r²SCAN+rVV10 predicts that Cr(acac)3 adsorbed on the clean Cu(111) surface (coverage 0.67 × 10¹⁴ cm⁻², molecular state) (remark: partly dissociated, with a bond stretched by over 18%) has a length of the shortest adsorbate-to-surface Cr-Cu bond of 2.64 angstrom, a length of the shortest adsorbate-to-surface O-Cu bond of 2.07 angstrom, a largest change in Cr-O bond length on adsorption of 1.913 angstrom, a largest change in C-O bond length on adsorption of 0.033 angstrom and a largest change in C–C bond distance upon adsorption of -0.013 angstrom.